DFT results

Compound & Space group & Method & Remark & Formation energy [eV/atom] \\
\hline
CdPb3Se4 & Pm-3m & PET-OMat-S (machine-learned potential) & - & -0.51 \\
BaCaCu₂Ag₂ & P-3m1, #164 & PET-OMAD-S (machine-learned potential) & - & -0.09 \\
Cu₂InGaO₄ & Pmma, #51 & PBEsol & - & -1.24 \\
Ba2LuO3Br & P4/nmm & r2SCAN & - & -3.22 \\
Y₂NO & R-3m, #166 & HSE06 & - & -2.45 \\
Ca₂OTe & P4/nmm, #129 & WC & doubtful: it includes the strain energy of another functional's geometry & -2.33 \\
Pb₇Se₄Te₃ & R3m, #160 & r2SCAN & - & -0.60 \\
Ta₅Rh & P4/mmm, #123 & r2SCAN+SOC & - & -0.20 \\
Ca2LaO2 & R-3m & rVV10 & - & -2.37 \\
Ti₃S₄Se₂ & Cm, #8 & vdW-DF-cx & doubtful: it includes the strain energy of another functional's geometry & -1.47 \\
NiPtCuAl & Pmmm, #47 & AM05 & - & -0.58 \\
Ag₂CdTiS₂Se₂ & Fmm2, #42 & SevenNet-l3i5 (machine-learned potential) & - & -0.61 \\